Simulation summary

TiZrMg2O6 [P4/mmm, tetragonal]
functional: SevenNet-l3i5 (machine-learned potential)
elastic constant C44: 45.14 GPa
Poisson's ratio (Hill average): 0.323
longitudinal speed of sound in a polycrystal: 8.373 km/s
transverse speed of sound in a polycrystal: 4.280 km/s
elastic Debye temperature: 611.8 K